Simulation summary

When ordered V2Al0.5Ga0.5 (Cmmm) is calculated with OFR2, the mean atomic volume is 13.7 Å³ per atom.